DFT results

Calculations on SrCa6Mg2 (P4/mmm) with r²SCAN yield a lattice constant a of 5.289 Å and a cell length c of 13.21 Å. Calculations on Fe₃Se₄ (R3̄, No. 148) with GGA-PBEsol yield a lattice constant a of 9.015 Å and a cell length c of 10.16 Å. Calculations on a substitutional Re impurity at the Al site (Re_Al) (site 3 of 3) in WAl₅ (P6₃22, No. 182) (1-in-30 replacement) with r²SCAN yield a lattice constant a of 4.854 Å, a cell length c of 8.876 Å, an average distance from the dopant site to its 12 nearest neighbors of 2.756 Å and a ΔV_atom/V_atom of -0.267 %. With HSE, we obtain for SrGeF (C2/m, No. 12) a lattice constant a of 7.078 Å, a b-axis length of 4.089 Å, a cell length c of 9.038 Å, a theoretical density of 4.716 g/cm³, an average nearest-neighbour interatomic distance of 2.533 Å and a Ge–neighbour distance averaged over the 3 closest atoms of 2.566 Å. Calculations on YIr4Ga6 (I-42m) with r²SCAN yield a lattice constant a of 6.528 Å, a cell length c of 9.235 Å, a theoretical density of 10.77 g/cm³, an average nearest-neighbour interatomic distance of 2.478 Å and a minimum nearest-neighbour distance of 2.406 Å. Calculations on double perovskite Ba₂InSbO₆ with r²SCAN yield a lattice constant a of 8.296 Å. In experiments on it, a = 8.269 Å (cubic, doubled perovskite cell). With r²SCAN, we obtain for a substitutional Mn impurity at the Al site (Mn_Al) in Pt₂CuAl (P4/mmm, No. 123) (1-in-8 replacement) a lattice constant a of 3.970 Å, a cell length c of 3.501 Å, an average distance from the dopant site to its 12 nearest neighbors of 2.716 Å and a ΔV_atom/V_atom of 0.334 %. Calculations on MoFe₃Si₂ (P4/mmm, No. 123) with r²SCAN yield a lattice constant a of 2.716 Å, a cell length c of 8.971 Å, a theoretical density of 8.022 g/cm³, an average nearest-neighbour interatomic distance of 2.382 Å and a Mo–neighbour distance averaged over the 12 closest atoms of 2.652 Å. With r²SCAN, we obtain for Ca2MgPt4Ge3 (C222) a lattice constant a of 5.791 Å, a b-axis length of 6.082 Å and a cell length c of 10.73 Å. With GGA-PBEsol, we obtain for Nb3C2 (C2/m) a lattice constant a of 5.444 Å, a b-axis length of 3.142 Å, a cell length c of 7.650 Å, a theoretical density of 7.916 g/cm³, an average nearest-neighbour interatomic distance of 2.171 Å and a Nb–neighbour distance averaged over the 3 closest atoms of 2.184 Å. Calculations on Pd substituting for Cu (next to 5 In and 9 Ni) in Ni5Cu3In4 (P3m1) (1 in 9) with r²SCAN yield a lattice constant a of 4.270 Å, a cell length c of 10.62 Å, an average distance from the dopant site to its 14 nearest neighbors of 2.824 Å and a ΔV_atom/V_atom of 0.755 %. With HSE, we obtain for a substitutional Ru impurity at the Ge site (Ru_Ge) in ilmenite-type MgGeO₃ (x_Ru = 12.5%) a lattice constant a of 4.966 Å, a cell length c of 13.75 Å, an average distance from the dopant site to its 6 nearest neighbors of 1.979 Å and a ΔV_atom/V_atom of 1.246 %. With r²SCAN, we obtain for Pt substituting for Mg in zinc-blende MgSe (F-43m) (1 in 27) a lattice constant a of 5.941 Å, an average distance from the dopant site to its 4 nearest neighbors of 2.537 Å and a ΔV_atom/V_atom of -0.301 %. With GGA-PBEsol, we obtain for a substitutional W impurity at the Mo site (W_Mo) (14-fold site) in Nb₄Mo₃Fe (Pmmm, No. 47) (1-in-12 replacement) a lattice constant a of 3.167 Å, a b-axis length of 4.467 Å, a cell length c of 8.901 Å, an average distance from the dopant site to its 14 nearest neighbors of 2.918 Å and a ΔV_atom/V_atom of 0.109 %. Calculations on HfNiP (P6̄m2, No. 187) with r²SCAN yield a lattice constant a of 3.721 Å and a cell length c of 3.587 Å. Calculations on Sr2ZrAlO6 (Fm-3m) with r²SCAN yield a lattice constant a of 7.931 Å. Calculations on a substitutional I impurity at the S site (I_S) in Sc₄PSe₂S (P2/m, No. 10) (1-in-4 replacement) with r²SCAN yield a lattice constant a of 6.631 Å, a b-axis length of 3.810 Å, a cell length c of 6.666 Å, an average distance from the dopant site to its 6 nearest neighbors of 2.917 Å and a ΔV_atom/V_atom of 2.825 %. With r²SCAN, we obtain for ordered Sn₀.₅Ge₀.₄₃₇₅Si₀.₀₆₂₅ (P3m1, No. 156) a lattice constant a of 4.315 Å and a cell length c of 28.50 Å. Calculations on a substitutional Ga impurity at the Al site (Ga_Al) (site 3 of 4) in Ru₄Cu₃Al₇ (P4/mmm, No. 123) (x_Ga = 7.14%) with r²SCAN yield a lattice constant a of 3.045 Å, a cell length c of 19.87 Å, an average distance from the dopant site to its 14 nearest neighbors of 2.748 Å and a ΔV_atom/V_atom of -0.028 %. Calculations on a substitutional In impurity at the Ga site (In_Ga) (site 3 of 4) in Ga₃PSb₂ (R3, No. 146) (1-in-24 replacement) with r²SCAN yield a lattice constant a of 7.225 Å, a cell length c of 20.69 Å, an average distance from the dopant site to its 4 nearest neighbors of 2.692 Å and a ΔV_atom/V_atom of 1.023 %. Calculations on Ni substituting for Co in CrMn2Co (Fm-3m) (1 in 8) with r²SCAN (remark: doubtful) yield a lattice constant a of 5.892 Å, an average distance from the dopant site to its 8 nearest neighbors of 2.570 Å and a ΔV_atom/V_atom of 0.616 %. With r²SCAN, we obtain for a substitutional Ta impurity at the Nb site (Ta_Nb) (site 4 of 4) in Nb₁₅Rh (Pm3̄m, No. 221) (1-in-30 replacement) a lattice constant a of 6.560 Å, an average distance from the dopant site to its 8 nearest neighbors of 2.845 Å and a ΔV_atom/V_atom of -0.007 %. Calculations on a substitutional Sb impurity at the Si site (Sb_Si) (next to 3 Co, 5 Hf and 1 Si) in Hf₃CoSi₃ (C2/m, No. 12) (x_Sb = 16.7%) with r²SCAN yield a lattice constant a of 9.759 Å, a b-axis length of 3.849 Å, a cell length c of 13.06 Å, an average distance from the dopant site to its 9 nearest neighbors of 2.771 Å and a ΔV_atom/V_atom of 4.662 %. Calculations on Au substituting for Ni in Ru3IrNiAl5 (P4mm) (1 in 4) with GGA-PBEsol yield a lattice constant a of 2.989 Å, a cell length c of 14.68 Å, an average distance from the dopant site to its 14 nearest neighbors of 2.768 Å and a ΔV_atom/V_atom of 1.383 %.